DFT results

C54-TiSi₂(010)/Si(001) interface with Ge substituted for Si, incorporated dose: 1.35x10^14 at/cm2 | hybrid DFT (HSE06) (remark: the contact is strongly strained; an idealized interface; the same calculation in r2SCAN failed its lab check) | impurity energy at the interface relative to the Si interior -0.12 eV | impurity segregation energy at the interface with respect to bulk TiSi₂ (C54) -0.28 eV | dopant transfer energy from bulk Si to bulk C54-TiSi₂ 0.16 eV
N in place of Si at the interface of C49-TiSi2(010) on Si(001), 0.84×10¹⁴ per cm² | DFT (r2SCAN) (remark: another sort of site lies lower; the contact is strongly strained; an idealized interface; this method failed its lab check) | impurity energy at the interface relative to the Si interior -2.63 eV | difference in dopant formation energy, interface minus bulk C49-TiSi₂ -2.41 eV
substitutional Sb on the Ge site at the GaAs/Ge(001) interface, incorporated dose: 1.55x10^14 at/cm2 | DFT (r2SCAN) | impurity energy at the interface relative to the Ge interior -0.09 eV
NiSi₀.₅Ge₀.₅(10-1)//Si₀.₅Ge₀.₅(111) interface, Sn on Ge/Si site, incorporated dose: 0.94x10^14 at/cm2 | DFT (r2SCAN) (remark: an idealized interface; this method failed its lab check) | ΔE_seg (Si₀.₅Ge₀.₅ bulk → interface) -0.41 eV | ΔE_seg (NiSi₀.₅Ge₀.₅ bulk → interface) -0.48 eV | change in n-type Schottky barrier height (doped − undoped) -0.02 eV
In in place of Ge or Si at the interface of Si0.75Ge0.25 on Si(110), 0.6×10¹⁴ per cm² | DFT (r2SCAN) (remark: the alloy is an ordered stand-in) | impurity energy at the interface relative to the Si interior -0.11 eV | ΔE_seg (Si₀.₇₅Ge₀.₂₅ bulk → interface) 0.01 eV
Zn substituting for Ga at the HfN(111)/GaN(0001) interface, incorporated dose: 2.85x10^14 at/cm2 | DFT (r2SCAN) (remark: another sort of site lies lower; the reference site may not be converged; a lone dopant may differ; an idealized interface; this method failed its lab check on Si and Ge) | ΔE_seg (GaN bulk → interface) -1.15 eV
substitutional P at the SiO₂/Si(111) interface, Si site, graded interface model, incorporated dose: 1.95x10^14 at/cm2 | hybrid DFT (HSE06) (remark: a nearly equal site gives another shift; an idealized interface; this method failed its lab check) | impurity energy at the interface relative to the Si interior -0.09 eV
Ga in place of Si at the interface of PtSi(110) on Si(111), 1.3×10¹⁴ per cm² | DFT (r2SCAN) (remark: an idealized interface; this method failed its lab check) | impurity energy at the interface relative to the Si interior -1.20 eV | ΔE_seg (PtSi bulk → interface) -0.14 eV | site energy inside PtSi with respect to that inside Si -1.07 eV | change in n-type Schottky barrier height (doped − undoped) 0.07 eV
As-doped WSi₂(110)/Si(001) interface (As on Si site), incorporated dose: 0.56x10^14 at/cm2 | DFT (r2SCAN) (remark: a nearly equal site gives another shift; the reference site may not be converged; an idealized interface; this method failed its lab check) | impurity energy at the interface relative to the Si interior -0.68 eV | ΔE_seg (WSi₂ bulk → interface) -1.46 eV
P in place of Ge at the interface of GeO2 on Ge(111), 1.79×10¹⁴ per cm² | hybrid DFT (HSE06) (remark: an idealized interface; this method failed its lab check) | impurity energy at the interface relative to the Ge interior -1.23 eV
interstitial O at the PtSi(110)/Si₀.₅Ge₀.₅(111) interface, incorporated dose: 1.25x10^14 at/cm2 | hybrid DFT (HSE06) (remark: another sort of site lies lower; an idealized interface; the same calculation in r2SCAN failed its lab check) | ΔE_seg (Si₀.₅Ge₀.₅ bulk → interface) -0.99 eV | ΔE_seg (PtSi bulk → interface) -3.34 eV | dopant energy in bulk PtSi relative to bulk Si₀.₅Ge₀.₅ 2.35 eV
Pt substituting for Ni at the NiSi(001)/Si(001) interface, incorporated dose: 0.56x10^14 at/cm2 | DFT (r2SCAN) (remark: the contact is strongly strained; an idealized interface; this method failed its lab check) | ΔE_seg (NiSi bulk → interface) -0.27 eV